## gas-phase dissociative ionization e⁻ + IrCp(NMe3) → Ir(NMe3) + Cp⁺ + 2 e⁻
ωB97M-V//ωB97X-D3(BJ) results
remark: not checked against measurements
thermochemical reaction threshold ΔE(0 K): 11.77 eV